Simulation summary

formula, case, method, remark, net spin within the atom's Voronoi cell [electrons]
Si, "vacancy-Ge pair (V_Si–Ge_Si), charge +1, spin 1/2, about Cs symmetry, nucleus: Si with 3 Si at 2.34 Å, with the most spin", r2SCAN on HSE06 geometries, sensitive to the k-mesh, 0.524